DFT results

crystal & case & method & isotropic part of the ¹⁷O hyperfine tensor [MHz] & electron–nuclear dipolar coupling constant T for ¹⁷O (A∥ = A_iso + 2T) [MHz] & ∫(ρ↑ − ρ↓) dV over the atom's Voronoi cell [electrons] \\
\hline
m-HfO2 & In–Ta complex (InHf–TaHf), charge +1, spin 1/2, about C1 symmetry, nucleus: O with 3 Hf at 2.04 to 2.19 Å, 2.7 Å from the atom with the most spin & DD-PBE0 on HSE06 geometries & -11.0 & -11.4 & 0.066 \\